PBEsol predicts that wurtzite GaN with Mg on 4.17% of the cation sites and Ti on 4.17% of the cation sites (stress-free, one quasi-random Ga44Mg2Ti2N48 cell) (remark: the same calculation in r2SCAN+rVV10 missed its lab check) has an optical permittivity perpendicular to c of 5.95 and an optical permittivity along c of 6.17.

rev-vdW-DF2 gives the reaction 5/2 [AlCl3]2(g) + TiF4(g) + 13/2 H2(g) → Al3Ti(s) + 2 AlClF2(g) + 13 HCl(g) (remark: this method missed its lab check, putting depositions too far uphill) an electronic reaction energy of 15.28 eV, a reaction free energy with each gas at 1 bar (200 °C) of 11.56 eV, a reaction free energy with each gas at 1 bar (300 °C) of 10.80 eV and a reaction free energy with each gas at 1 bar (400 °C) of 10.05 eV.

ωB97X-D3(BJ) predicts that the transition state of the gas-phase ligand exchange Co(acac)2 + BH3 → CoH(acac) + BH2OC(CH3)(CHC(CH3)(O)) (quartet path, step 2 of 2; acac: acetylacetonate) has a net spin population on the first reactant's atoms of 2.85.

LAK on r2SCAN geometries predicts that an O atom (bonded to 3 In; 3.59 Å from the defect) at an O vacancy holding two H (charge +2; as one H on metal and a hydroxyl; the missing O was bonded to 2 Ga and 1 Zn; nearest metals Ga at 1.8 Å, Zn at 2.0 Å, Ga at 2.7 Å, Zn at 3.1 Å and Zn at 3.6 Å) in amorphous InGaZnO4 of low density (5.24 g/cm³) (remark: such values missed their lab check; a learned potential made the glass) has a quadrupole coupling C_Q of ¹⁷O of 5.07 MHz.

RPBE on rescaled rev-vdW-DF2 geometries gives Ge filling a single Ni vacancy 0.7 Å beneath the δ-Ni2Si(100) surface with Ni termination (lattice constants ordered b < a < c, germanium displaced from the site upon relaxation) (remark: the same calculation in rev-vdW-DF2 missed its lab check on pure metals; the clean slab may be magnetic) a substitution energy (Ge taken from solid Ge, Ni returned to ferromagnetic solid Ni) of 0.19 eV.

r2SCAN+rVV10 gives the reaction SiHCl(g) → SiHCl* (addition to dangling bonds; the Si atom bridges the two sites) at two neighbouring rebonded atoms at a step's foot (bare Si and bare Si) on otherwise H-terminated Si(001)-(2×1) with rebonded SB steps (4.73 nm² simulation cell) (remark: its electronic state is in doubt; one of the step's bonds has already formed) a zero-point correction to the adsorption energy before reaction of 0.07 eV.

r2SCAN on r2SCAN+rVV10 geometries gives an S atom (in CH3O3S; bonded to 3 O and C) of reacted MeSO3H (split into CH3O3S (on Ru) and H (on O)) on (2×2)-O/Ru(0001) (0.25 ML, hcp hollow) (areal coverage of 0.99 per square nanometer) (remark: other products may be lower) a Bader charge of S (ground state) of 3.15 e, a Bader charge of S (with the core hole, counting its charge) of 2.25 e and an adsorbate's gain of Bader electrons with the core hole (which overstates the charge transfer) of 0.44.

HSE06 ΔSCF predicts that a Si atom (bonded to 4 O at 1.61 to 1.63 Å; 4.7 Å into the amorphous SiO2 from the interface) in a stack of Ge(001) with an overlayer of SiO2 (remark: atoms' shifts narrowly missed their lab check; one small model of the interface; the frozen core made Si's shifts 12% too large in test molecules) has a core-level Si 2p binding-energy shift (relative to the mean line inside the amorphous SiO2) of 0.24 eV.

optB88-vdW//rev-vdW-DF2 predicts that adsorbed NH on Si-terminated CoSi2(111) (remark: the same calculation in rev-vdW-DF2 missed its lab check) has a formation energy (against NH3(g) and H2(g)) of 0.21 eV.

ωB97M-V//ωB97X-D3(BJ) gives the gas-phase dissociation nBuNH2⁺ → CH3CH2CH2CH2NH⁺ (rearranged) + H (parent molecule: butylamine) (remark: not checked against measurements) a dissociation energy at 0 K of 0.75 eV.

transition-state theory on ωB97M(2)//PBE0-D3(BJ) gives the gas-phase reaction Ir(thd)(chd) + H2 → IrH(chd) + Hthd (chd: 1,3-cyclohexadiene, thd: 2,2,6,6-tetramethyl-3,5-heptanedionato) (remark: not checked against measurements; the saddle lies below the separated products; oxidative addition wasn't searched) a log10 of the rate per molecule in s⁻¹ under 100 Pa of the co-reactant (200 °C) of -8.2, a log10 of the rate per molecule in s⁻¹ under 100 Pa of the co-reactant (300 °C) of -5.8 and a log10 of the rate per molecule in s⁻¹ under 100 Pa of the co-reactant (400 °C) of -4.3.

PBE0-D3(BJ)/SMD//B3LYP-D4 predicts that Si–Si bond scission by OH⁻ in water for the silicon model cluster SiF3–Si(SiH3)3 (3 additional explicit water molecules, 1 M etchant, associative mechanism) (remark: this method missed its lab check) has a Gibbs energy of the product complex relative to the separated reactants (25 °C) of -141.2 kJ/mol.